{"formula": "C6H5ClN2", "sg": "P-1", "xc": "HSE06+D3(BJ)", "remark": "doubtful: the cell isn't fully relaxed", "formation energy per atom [eV atom⁻¹]": -0.05}
{"formula": "Fe3Co4Pt3", "sg": "P3m1", "xc": "DFT (LDA)", "remark": "doubtful: it includes the strain energy of another functional's geometry", "formation energy per atom [eV atom⁻¹]": 0.12}
{"formula": "NiTa2O6", "sg": "P-421m", "xc": "DFT-PBEsol", "formation energy per atom [eV atom⁻¹]": -2.42}
{"formula": "Ni2Cu7Sn3", "sg": "Imm2", "xc": "MACE-MPA-0 (machine-learned potential)", "formation energy per atom [eV atom⁻¹]": -0.03}
{"formula": "CaMnPH", "sg": "P63mc", "xc": "MS-B86bl", "remark": "not the ground state; doubtful: it relaxed to a cell whose proportions differ from the given one's by over 8%", "formation energy per atom [eV atom⁻¹]": -0.61}
{"formula": "TiSn2S4Se2", "sg": "Cm", "xc": "rev-vdW-DF2", "formation energy per atom [eV atom⁻¹]": -0.70}
{"formula": "Ni2CuGa", "sg": "P4/mmm", "xc": "RPA@r2SCAN", "formation energy per atom [eV atom⁻¹]": -0.27}
{"formula": "Mn4CoGe", "sg": "Cmmm", "xc": "MACE-MPA-0 (machine-learned potential)", "formation energy per atom [eV atom⁻¹]": -0.10}
{"formula": "KTaSe2", "sg": "P63/mmc", "xc": "DFT-PBEsol", "formation energy per atom [eV atom⁻¹]": -0.96}
{"formula": "Ga5AlP3As3", "sg": "P3m1", "xc": "PET-OMAD-S (machine-learned potential)", "formation energy per atom [eV atom⁻¹]": -0.38}
{"formula": "HgCdSeTe", "sg": "Fmm2", "xc": "PET-OMat-S (machine-learned potential)", "formation energy per atom [eV atom⁻¹]": -0.35}
{"formula": "Fr3CuAg2P2", "sg": "C2/m", "xc": "DFT-r2SCAN", "formation energy per atom [eV atom⁻¹]": -0.35}
{"formula": "In3As2Sb", "sg": "P-3m1", "xc": "PET-OMat-S (machine-learned potential)", "formation energy per atom [eV atom⁻¹]": -0.02}
{"formula": "Re2CrMn3", "sg": "R-3m", "xc": "RPA@r2SCAN", "remark": "doubtful: it includes the strain energy of another functional's geometry", "formation energy per atom [eV atom⁻¹]": -0.05}
{"formula": "BiI", "sg": "Pm-3m", "xc": "rev-vdW-DF2", "formation energy per atom [eV atom⁻¹]": -0.02, "experiment": "BiI (C2/m): formation enthalpy = -13.33 kcal/mol, or -0.289 eV/atom (298 K)"}
{"formula": "Pt8GaGe2", "sg": "Immm", "xc": "DFT-r2SCAN", "formation energy per atom [eV atom⁻¹]": -0.35}